* H-covered Si0.5Ge0.5(001)-2×1, reaction H* + H* → H2(g) (recombinative desorption) at the two atoms of one dimer (Si-H and Si-H), 2.46 nm² cell: ωB97M-V//r2SCAN+rVV10 with a CCSD(T) cluster correction (remark: r2SCAN+rVV10 missed its lab check on barriers; one random arrangement of the alloy) reaction barrier 2.91 eV, reverse activation energy from the adsorbed products 0.74 eV
* OH-terminated α-cristobalite SiO₂(101), 4.9 single SiOH/nm², reaction O-Hf(NEtMe)3* + H2Se → O-Hf(NEtMe)2(SeH)* + HNEtMe (co-reactant's ligand exchange; following O-H* + Hf(NEtMe)4 → O-Hf(NEtMe)3* + HNEtMe; the grafted Hf is bonded to one O and one OH of the surface), 1.63 nm² supercell: ωB97M-V//r2SCAN+rVV10 (remark: r2SCAN+rVV10 missed its lab check on barriers; a lower path may exist) activation barrier from the adsorbed state 0.76 eV, transition-state energy relative to the separated reactants 0.31 eV
* (2×1)-reconstructed Si(100) with each dimer capped by one OH and one H (OH groups all on the same side of the row), reaction aniline → NHPh* + H* (by N-H scission, opening one of the surface's Si-Si bonds), surface cell area 1.18 nm²: ωB97M-V//r2SCAN+rVV10 (remark: r2SCAN+rVV10 missed its lab check on barriers; the saddle covers only part of the step) Ea from the adsorbed state 1.17 eV, transition-state energy relative to the separated reactants 0.40 eV
* a-Si₃N₄ surface bearing 4.3 NH₂ groups and 4.3 NH groups per nm², reaction C5H7O2* + H2O → Hacac + OH* at a full inhibitor layer of acetylacetone (enol) (bound by Hacac + NH2* → C5H7O2* + NH3; 3.4 per nm²), surface cell area 1.16 nm²: HSE06-D3(BJ)//r2SCAN+rVV10 (remark: r2SCAN+rVV10 missed its lab check on layers' densities and losses; a higher saddle may lie on the way; its edge-sharing tetrahedra may be unusually reactive; one patch of a glass that a learned potential made; the slab has a lower form) Ea from the adsorbed state 1.01 eV, transition-state energy relative to the separated reactants 0.65 eV
* bare W(110), reaction [C4H10O3Si]H* + MoCl5 → [C4H10O3Si]MoCl4* + HCl at a full inhibitor layer of butyltrihydroxysilane (bound by Si(nBu)(OH)3 → SiC4H11O3* + ½ H2; 5.4 per nm²), less one molecule per cell,, 1.48 nm² cell: r2SCAN+rVV10 (remark: not checked against measurements; an unconfirmed saddle; the adsorbed precursor is ionized, so this holds only at about one per cell; the reference layer relaxed to a lower form) Ea from the adsorbed state 1.07 eV
* H/Ge(100)-(2×1) with H-Ge-Ge-H dimers, etch step (*Ge)2(*GeH)GeH + H2(g) → (*Ge)(*GeH)GeH2 + *GeH (H2 breaking the Ge-Ge back bond), cell area 1.28 nm²: RPBE//r2SCAN+rVV10 (remark: r2SCAN+rVV10 missed its lab check on barriers) energy barrier from the adsorbed reactants to the transition state 2.27 eV, transition-state energy relative to the separated reactants 2.34 eV, Ea (reverse) 1.36 eV, overall energy barrier (largest rise from any state to a later one) 2.34 eV